trigonal BaSr2Hf3O9 in P-3m1
functional: PBEsol
remark: doubtful
harmonic mean of the directional hole effective masses: 1.229 m0

trigonal ordered CdS0.5Se0.5 in P3m1
functional: CHGNet 0.3.0+D3(BJ) (machine-learned potential)
remark: without LO-TO splitting
highest Γ-point phonon frequency: 258 cm⁻¹

rhombohedral scandium aluminate in R3, R3 order with 50% unlike pairs
functional: PBEsol
ΔE vs. R3c order: 35.04 meV atom⁻¹

cubic ordered Ga0.25Sc0.75N in P-43m
functional: LDA
electron effective mass m*: 0.37 m0